TASK run on missing N atom near the interface of a Si3N4 film on GaN(1-100), 4.4 Å into the GaN from interface 2, site bonded to 4 Ga (remark: one site in one model; the same calculation in HSE06 missed its lab check) finished: transition level above valence band of GaN (+1/0) = 2.60 eV, transition level above valence band of GaN (0/-1) = 2.66 eV
TASK run on V_N–F complex near the pseudomorphic Al0.25Ga0.75N/GaN(0001) interface, 1.6 Å into the Al0.25Ga0.75N from interface 2, the N face, (000-1), of GaN against Al0.25Ga0.75N (remark: one site in one model; a metastable level in HSE06; the same calculation in HSE06 missed its lab check) finished: transition level above valence band of GaN (+2/+1) = 2.63 eV, transition level above valence band of GaN (+1/0) = 2.01 eV
TASK run on Ga vacancy decorated with 3 H atoms near the Al2O3/GaN(0001) interface, 0.8 Å deep in GaN, interface 1, Ga-face (0001) GaN/Al2O3 (remark: one site in one model; a metastable level in HSE06; the defect moves or rebonds away from this site; includes a wider rearrangement of the stack; an unsure charge correction; the same calculation in HSE06 missed its lab check) finished: transition level above valence band of GaN (+4/+3) = 0.63 eV
TASK run on O vacancy near the interface of a SiO2 layer on the polar faces of GaN, a-SiO2/GaN(000-1) N-face, interface 2, 1.4 Å into the a-SiO2 (remark: one site in one model; includes a wider rearrangement of the stack; the same calculation in HSE06 missed its lab check) finished: transition level above valence band of GaN (+2/0) = 2.19 eV
r2SCAN run on a Ga vacancy near the interface of pseudomorphic Al0.5Ga0.5N on GaN(0001), 3.5 Å into the Al0.5Ga0.5N from interface 2, the N face, (000-1), of GaN against Al0.5Ga0.5N, at a site bonded to 4 N (remark: one site in one model; one charge is only metastable; the defect moves or rebonds away from this site; the same calculation in HSE06 missed its lab check) finished: transition level above valence band of GaN (+4/+3) = -0.64 eV, transition level above valence band of GaN (+3/0) = -0.23 eV
TASK run on Ga vacancy near the GaN(0001)/Al2SiO5 interface, d = 6.1 Å from interface 1 into GaN, (0001) Ga-face of GaN abutting Al2SiO5, NN: 4 N (remark: one site in one model; the same calculation in HSE06 missed its lab check) finished: transition level above valence band of GaN (0/-1) = 0.77 eV, transition level above valence band of GaN (-1/-2) = 1.22 eV, transition level above valence band of GaN (-2/-3) = 1.64 eV
r2SCAN run on interface-adjacent H interstitial in the HfO2/GaN(0001) heterostructure, 1.2 Å into the GaN from interface 1, the Ga face, (0001), of GaN against HfO2, bonded to 1 N at charge +1, bonded to 1 Ga + 1 Hf at charge -1 (remark: one site in one model; a metastable level in HSE06; includes a wider rearrangement of the stack; the H stays a proton, with its electrons on the stack's own atoms; its depth differs with its charge; the same calculation in HSE06 missed its lab check) finished: transition level above valence band of GaN (0/-1) = 0.53 eV